First-principles data

| formula | system | theory | remark | result |
|---|---|---|---|---|
| junction between Ba$_x$Sr$_{1-x}$GeO$_3$ (x = 0.5) and YGaO$_3$, coherently strained to (001)-oriented SrTiO$_3$ | - | a dielectric-dependent hybrid + SOC | this method failed a lab check: barrier for electrons | electron barrier from the first layer into the second 4.235 eV |
| Y$_5$Si$_3$ in contact with InGaAs$_2$(001) | - | DFT-r2SCAN | - | interface energy -1.11 J/m² |
| rhombohedral RbPrSe$_2$(10-11)/tetragonal AuBr(001) heterointerface | - | r2SCAN+rVV10 with HSE06 band edges | 4f levels left out | valence offset (film less substrate) 0.69 eV; conduction offset (film less substrate) 0.70 eV |
| monoclinic Lu2SiO5(20-1) with a tetragonal Cu2ZnGeS4(110) overlayer | - | r2SCAN+rVV10 with HSE06 band edges | - | valence offset (film less substrate) 2.49 eV; conduction offset (film less substrate) -2.36 eV |
| GaN–Sc$_{0.7}$Zr$_{0.3}$O$_{1.65}$ interface | - | r2SCAN with hybrid band edges | a learned potential made the glass | hole barrier 1.087 eV |
| cubic Ba$_2$MgWO$_6$(111) on a tetragonal CdAs$_2$(110) substrate | - | r2SCAN+rVV10 | - | work of separation 1.25 J/m²; shortest distance across 2.19 Å; interface dipole -1.80 eV |
| orthorhombic Co$_2$Si(100) deposited on tetragonal AgGaTe$_2$(110) | - | r2SCAN+rVV10 with HSE06 band edges | this method failed a lab check: a barrier's change between two metals on one substrate | electron barrier 0.40 eV; hole barrier 0.65 eV |
| hexagonal AuSn(0001) deposited on cubic Xe(111) | - | r2SCAN+rVV10 with HSE06 band edges | this method failed a lab check: a barrier's change between two metals on one substrate | electron barrier 3.24 eV; hole barrier 3.73 eV |
| PtAl$_2$ in contact with β-Ga$_2$O$_3$(100) | - | DFT-r2SCAN | - | interface energy -2.54 J/m² |
| Zr in contact with AlN(0001) | - | r2SCAN with HSE06 band edges | this method failed its lab check | electron barrier 3.17 eV; hole barrier 2.44 eV |
| hexagonal Ta$_3$AlC$_2$(0001) on a cubic ZrO$_2$(111) substrate | - | r2SCAN+rVV10 | - | shortest distance across 2.10 Å; interface dipole 1.31 eV |
| cubic GaSb(110) on a cubic SrZrO$_3$(110) substrate | - | r2SCAN+rVV10 | - | work of separation 1.29 J/m²; shortest distance across 1.92 Å; interface dipole 1.32 eV |
| Mo$_x$W$_{1-x}$Se$_2$ (x = 0.75)/SnS vdW heterojunction | - | r2SCAN+rVV10 | - | binding energy 19.45 meV/Å²; spacing 3.376 Å; interface dipole 0.034 eV |
| 4H-SiC–Zn$_{0.7}$Sc$_{0.3}$O$_{0.7}$N$_{0.3}$ interface | - | DFT-r2SCAN | a learned potential made the glass | insulator density 4.718 g/cm³; insulator's optical permittivity 4.816 |
| cubic AlAs(111)A/cubic GaP(111)B heterointerface, lattice match 3 | - | r2SCAN+rVV10 with dielectric-dependent hybrid r2SCAN band edges | not checked against measurements | valence offset (film less substrate) 0.01 eV; conduction offset (film less substrate) -0.06 eV |
| junction between In$_{0.125}$Ga$_{0.875}$P$_{0.9375}$Sb$_{0.0625}$ and In$_x$Ga$_{1-x}$P (x = 0.375), coherently strained to (001)-oriented AlAs$_{0.4375}$P$_{0.5625}$ | - | HSE06 + SOC | - | electron barrier from the first layer into the second 0.005 eV; hole barrier from the first layer into the second 0.156 eV; computed first layer's gap 1.934 eV; computed second layer's gap 2.095 eV |
| HfNi2Ga on SiGe(110) | - | r2SCAN with HSE06 band edges | this method failed its lab check | electron barrier 0.59 eV; hole barrier 0.45 eV |
| ZrO$_2$/crystalline Mo$_3$AlC$_4$ interface, with 2 interfacial O atoms per nm² | - | DFT-r2SCAN | a learned potential made the glass; this method failed its lab check | effective work function 4.006 eV |
| cubic InSb(100) on an orthorhombic BiF$_3$(010) substrate | - | r2SCAN+rVV10 | - | work of separation 0.44 J/m²; shortest distance across 2.16 Å; interface dipole -0.60 eV |
| TiCu on Ge(111) | - | r2SCAN with HSE06 band edges | this method failed its lab check | electron barrier 0.48 eV; hole barrier 0.18 eV |
| Sc in place of Ni at the interface of NiSi(010) on Si(001) | 1.69×10¹⁴ per cm² | DFT-r2SCAN | another sort of site lies lower; a lone dopant may differ; an idealized interface; this method failed its lab check | energy relative to the main interface site (as an interstitial, in the interior of Si) 2.64 eV; energy relative to the main interface site (in place of Ni, in the second atomic layer of NiSi) 0.00 eV; energy relative to the main interface site (in place of Ni, in the third atomic layer of NiSi) 0.24 eV; energy relative to the main interface site (in place of Si, in the third atomic layer of NiSi) -0.40 eV; energy relative to the main interface site (in place of Ni, in the interior of NiSi) 1.77 eV; energy relative to the main interface site (in place of Si, in the interior of NiSi) 0.47 eV |
| HfO$_2$/crystalline WN interface | - | DFT-r2SCAN | a learned potential made the glass | work function of the parted electrode 3.965 eV; unrelaxed work of separation 2.595 J/m² |
| ZrO$_2$/Pd$_3$W interface | - | r2SCAN with HSE06 band edges | a learned potential made the glass; doubtful | hole barrier 3.352 eV |
| Pnma GeS(001) on P2/c ScTaO4(010) | - | r2SCAN+rVV10 | - | work of separation 0.39 J/m²; shortest distance across 2.60 Å; interface dipole -0.16 eV |